| Compound | Symmetry | Theory | DOS near EF (about ±0.2 eV) [states/eV per atom] |
|---|---|---|---|
| Hf3CoNi2Si3 (hafnium cobalt nickel silicide) | P3m1 | MS1 | 0.536 |
| PbRhO3 (lead rhodium oxide) | P63/mmc | PBEsol | 0.554 |
| Nb3V3RhGa intermetallic | R3 | optB86b-vdW | 1.245 |
| Sr2In6Si (strontium indium silicide) | P-3m1 | LDA | 0.474 |